The reaction La-O + H2S → La-SH + H-O of one molecule with one La-O bond in glassy La2Si2O7 (one typical reaction site, bond length 2.43 Å, first shell of the attacked La: 6 O, of the leaving O: 1 Si and 2 La at 116° and 136° to the bond) was studied in r2SCAN+rVV10 (remark: a learned potential made the glass; other bonds change too; the attacked bond doesn't fully break), where its zero-point energy correction to the reaction energy (relative to the free gas and the empty glass) equals 0.11 eV. The complex formed by C on the Si site and Ge on the Si site (CSi–GeSi) in beta-Si3N4 (charge -1, spin 1/2, about C1 symmetry, nucleus: Si with 4 N at 1.73 to 1.75 Å, 2.71 Å from the atom with the most spin) was studied in HSE, where its site spin magnetisation (Voronoi-cell integration) equals 0.016 electrons, its s contribution to the site's PAW-sphere spin magnetisation equals 0.002 electrons, its p-orbital spin population in the atom's PAW sphere equals 0.005 electrons and its atomic d spin population ρd (PAW sphere) equals 0.003 electrons. Within r2SCAN molecular dynamics, the recoil ejection of O from the surface of rearranged form of fluorinated wurtzite ZnO(10-10), with F (O recoil perpendicular to and away from the surface, site 1.75 Å below the outermost atom, 4 O–Zn surface bonds, cell area 1.34 nm², 0 K) (remark: not checked against measurements) is found to have an estimated asymptotic outward kinetic energy of O for an initial recoil energy of 7.915 eV of 0.21 eV and an estimated asymptotic outward kinetic energy of O for an initial recoil energy of 10.13 eV of 2.67 eV. substitutional F at one S site next to a vacant S site in the same S plane of freestanding single-layer 2H-WS2 was studied in rev-vdW-DF2 (remark: a lower bound, as the guest's own compounds aren't counted; not checked against measurements), where its ΔEf, neutral charge state, W-rich, F supplied by F2 gas equals 0.19 eV and its ΔEf, neutral charge state, S-rich, F supplied by F2 gas equals 2.68 eV. Within HISS, B on C's site next to a vacancy of Si in 4H-SiC [P63mc] (on the hexagonal site of C and the quasi-cubic site of Si, net spin 1 μB at charge -2 and 0 μB at charge -3) (remark: the same atoms are lower as another defect; such values missed their lab check) is found to have a vertical emission energy for recombination of a conduction band electron with the defect in charge state -2 of 0.25 eV, an E_abs for electron photoemission to the conduction band from q = -3 (vertical) of 1.08 eV, an Eem for hole capture at q = -3 (vertical, if radiative) of 2.60 eV and a vertical excitation energy from the VBM to the defect level, initial charge state -2 of 3.43 eV. Within scalar-relativistic r2SCAN, the Os + Tl system (two neutral atoms in free space) (spin-polarized (unrestricted), lowest state found) is found to have a total spin squared ⟨S²⟩ at an interatomic distance of 1.6 Å of 0.83, a total spin squared ⟨S²⟩ at an interatomic distance of 1.8 Å of 1.26, a total spin squared ⟨S²⟩ at an interatomic distance of 2 Å of 3.80, a total spin squared ⟨S²⟩ at an interatomic distance of 2.2 Å of 3.79 and a total spin squared ⟨S²⟩ at an interatomic distance of 2.4 Å of 3.80. Within r2SCAN ΔSCF on r2SCAN+rVV10 geometries, a Si atom (in C3H9Si; bonded to 3 C, and to O of the surface) of the adsorbed product of the step SiMe3(NMe2) → SiMe3* + NMe2* on W(110)-(2×1) with 0.5 ML of O in threefold hollow sites (at a coverage of 0.88/nm²) (remark: its lab check passed, but had no case like this; the product may have lower forms) is found to have a Si 2p3/2 core-level binding energy (CLBE, Fermi-level reference, aligned to one measured peak) of 101.18 eV. The complex formed by Be on the B site and Be on the B site (BeB–BeB) in h-BN (at the measured lattice, charge 0, spin 1, about C1 symmetry, nucleus: Be with 3 N at 1.55 to 1.59 Å, part of the defect, 1.59 Å from the atom with the most spin) was studied in r2SCAN on HSE06 geometries, where its A_iso(⁹Be) equals 2.91 MHz, its axial hyperfine constant (A∥ − a_iso)/2 of the ⁹Be nucleus equals -0.83 MHz, its beryllium-9 nuclear quadrupole coupling constant (NQCC) equals 2.28 MHz and its site spin magnetisation (Voronoi-cell integration) equals 0.012 electrons. the reaction AlH(iPr-amd)* → AlH* + iPr-amd* on Al-terminated NiAl(100) (iPr-amd: N,N'-diisopropylacetamidinate) was studied in harmonic transition-state theory on rev-vdW-DF2 (remark: this method missed its lab check on barriers; the barrier may be too low, as DFT didn't follow the whole path), where its log10 kf(200 °C) in s⁻¹ equals 4.9, its log10 kf(300 °C) in s⁻¹ equals 6.6, its log10 kf(400 °C) in s⁻¹ equals 7.7 and its log10 of the reverse rate constant in s⁻¹ at 300 °C, per site at unit coverages equals 2.1. nitrogen vacancy near the Si3N4/GaN(1-100) interface (within a-Si3N4, 5.2 Å beyond interface 2, first shell of 3 Si) was studied in r²SCAN (remark: one site in one model; its rebonding leaves an atom further out short of a bond; the same calculation in HSE06 missed its lab check), where its energy of the +3/+1 transition level relative to the valence-band edge of GaN equals 1.95 eV. AlCl3 adsorbate on Al/Sc-terminated Al3Sc(111) with a preadsorbed Me-amd density of 2.5 nm⁻² (2.03 nm² cell, Me-amd: N,N'-dimethylacetamidinate) was studied in rev-vdW-DF2 (remark: the layer rearranges into a higher form than its reference, and a lower one may exist), where its Bader charge on the adsorbate (net) equals -0.97 e, its Δφ on adsorption equals 0.81 eV and its highest unscaled harmonic adsorbate frequency ω_max equals 447 1/cm. Within LAK on r2SCAN geometries, an In atom (bonded to 6 O; 3.89 Å from the defect) at an O vacancy holding one H (charge -1; as H on metal; the missing O was bonded to 2 In and 2 Zn; nearest metals Zn at 1.8 Å, In at 1.8 Å, Zn at 2.3 Å, In at 2.3 Å and Zn at 3.3 Å) in amorphous InZnO_x (In/Zn = 2/1) (remark: such values missed their lab check, which had only other elements; a learned potential made the glass; the structure isn't a minimum in HSE06; it may ionize in a larger cell; metals trap two of the electrons, and in HSE06 such forms are almost never as stable as charge +1) is found to have a ¹¹⁵In quadrupole coupling C_Q (eQV_zz/h) of -157 MHz.